crystal  symmetry  system  theory  hole effective mass (harmonic mean over directions) [mₑ]
c-ZrO2  -  -  r2SCAN+rVV10  0.704
trigonal ScAl3O6  P-3m1, No. 164  P = 8 GPa  DFT-PBE  0.824